Calculated properties

In2GaNAs2 (space group Imm2) by PET-OMAD-S (machine-learned potential) -> lowest optical phonon at the zone centre (negative if imaginary) 49.56 cm⁻¹
Cr₅Pb (space group Cmmm), on the lattice of V5Pb by MACE-MPA-0 (machine-learned potential) -> lowest optical phonon at the zone centre (negative if imaginary) 51.49 cm⁻¹